First-principles data

formula	space group	system	method	remark	result
first intermediate in the aqueous cleavage of the Zr-O bond of Zr(OSiH3)2(OH)-OSiH3 (a cluster model of a silicate of Zr) by HCl	-	3 further explicit waters, etchant at 1 mol/L, its parts already together, a path on which the metal first binds the new group; at this point: with the bond whole and a new group other than water on the metal	B3LYP-D4/C-PCM	-	Zr-O distance (bond to the leaving group) 1.993 Å; Zr-Cl distance (new bond) 2.577 Å; angle between the new bond and the bond to the leaving group 91 degrees
Sb on a Si site at the Si-terminated NiSi<sub>2</sub>(111)/N-terminated TiN(111) coincidence interface	-	1 solute per 0.88 nm², 7:12 surface unit cell match, twist angle 10.9°, TiN strain -2.8% and -2.8%	GGA-PBEsol	the same calculation in r2SCAN missed its lab check; an idealized interface, with no sites tried inside the TiN; the fracture surfaces are metastable; the conductor would break within itself first	Rice-Wang change in the work of separation per solute atom (negative if embrittling) (solute on the NiSi2 fracture surface) -1.78 eV
HfO<sub>2</sub>	Pca2<sub>1</sub>	strontium–fluorine defect pair (Sr<sub>Hf</sub>–F<sub>O</sub>), charge 0, spin 1/2, on the O site with 3 Hf at a mean 2.10 Å, about C1 symmetry, nucleus: O with 1 O at 2.07 Å and 4 Hf at 2.17 to 2.33 Å, 2.07 Å from the atom with the most spin	DD-PBE0 on HSE06 geometries	this charge is never the stable one; the electron may be partly the host's own	isotropic ¹⁷O hyperfine coupling a -73.6 MHz; axial ¹⁷O hyperfine coupling b (A∥ = a + 2b) -59.3 MHz; quadrupole coupling eQVzz/h of ¹⁷O -5.52 MHz; net spin on the atom (in its Voronoi cell) 0.359 electrons
amorphous phase of In-Ga-Zn-O with 2:3:1 cation stoichiometry	-	O atom (bonded to 1 In and 2 Ga at 1.82 to 2.22 Å), undefected host, quenched structure no. 8	HSE06 on r2SCAN geometries	such values missed their lab check; a learned potential made the glass	quadrupole coupling C_Q of ¹⁷O 6.42 MHz
MgF<sub>2</sub>(110)	-	ligand transfer F* + AlCl(CH3)2 → CH3* + AlFCl(CH3), which hands CH3 to a top Mg atom (originally bonded to 5 F), surface unit cell of 1.58 nm²	RPBE//r2SCAN+rVV10	not checked against measurements	adsorption energy before reaction (negative if bound) -0.87 eV; reaction energy (from the separated reactants to the adsorbed products, before desorption) 0.59 eV; reaction energy (from the separated reactants to the separated products, in the surface's lowest form found) 1.68 eV
MgO	Fm-3m	Sc on Mg's site, charge 0, spin 1/2, about D4h symmetry, nucleus: Sc with 6 O at 2.14 to 2.21 Å, part of the defect and with the most spin	r2SCAN on HSE06 geometries	transition-metal guests' couplings missed their lab check; a mean over unlike nuclei or directions; another electronic state than HSE06's; not a gapped ground state in this method; the orbital term is left out, and may be large	isotropic ⁴⁵Sc hyperfine coupling a -61.4 MHz; axial ⁴⁵Sc hyperfine coupling b (A∥ = a + 2b) 16.2 MHz
baddeleyite (ZrO<sub>2</sub>)	-	tantalum–silicon defect pair (Ta<sub>Zr</sub>–Si<sub>Zr</sub>), charge +1, C1 symmetry, local vibrational mode: the highest of 2, mainly a stretch of O-Si	RPBE at r2SCAN's lattice	its lab check passed, but had no case like this	harmonic wavenumber 918 cm-1
one extra Ni atom in carbon-doped silicon oxide (SiCOH) with a 1:3 methyl-to-Si ratio	-	charge state q = -1, electron chemical potential at midgap, average over the cells' most stable sites	r2SCAN+rVV10 on r2SCAN geometries	not checked against measurements; the glass is a bond-switching model	solution energy (against bulk Ni) 5.00 eV; solution energy (against a free Ni atom) 0.15 eV
corundum (Al<sub>2</sub>O<sub>3</sub>)	-	copper–lanthanum defect pair (Cu<sub>i</sub>–La<sub>Al</sub>), charge 0, spin 1/2, about C1 symmetry, nucleus: O with 4 Al at 1.87 to 2.09 Å, 3.32 Å from the atom with the most spin	PBEsol on HSE06 geometries	this charge is never the stable one	isotropic ¹⁷O hyperfine coupling a -30.8 MHz; axial ¹⁷O hyperfine coupling b (A∥ = a + 2b) -2.18 MHz; quadrupole coupling eQVzz/h of ¹⁷O 1.53 MHz; net spin on the atom (in its Voronoi cell) 0.022 electrons
BaZrO<sub>3</sub>	Pm-3m	cubic perovskite structure, stretched along [100] with the remaining stresses relaxed to zero	r²SCAN	not checked against measurements; in r2SCAN an instability sets in before the peak	engineering tensile strain at the peak stress 22.5 %
Ge(111), with one H on each top Ge atom	-	etch step (*Ge)SiF3 + HCl(g) → *GeH + SiClF3(g) (HCl breaking the last Si-Ge back bond), 1.25 nm² cell	HSE06-D3(BJ)//r2SCAN+rVV10 with a ωB97M-V cluster correction	r2SCAN+rVV10 missed its lab check on barriers	activation barrier (from the adsorbed state) 1.82 eV; transition-state energy (relative to the separated reactants) 1.62 eV; reverse barrier (from the adsorbed products) 2.36 eV; overall barrier (largest rise from any state to a later one, desorption included) 1.82 eV
GaAs	F-43m	Ni substituting for Ga at the As-core vacancy-type Frank partial dislocation, 1/3⟨111⟩ partial dislocation, line along ⟨110⟩, fault in the (111) plane, core configuration of lowest energy found, periodic images of the defect 16.0 Å apart along the line	r²SCAN	not checked against measurements	transition level above the bulk valence band (0/-1, in the bulk) 0.29 eV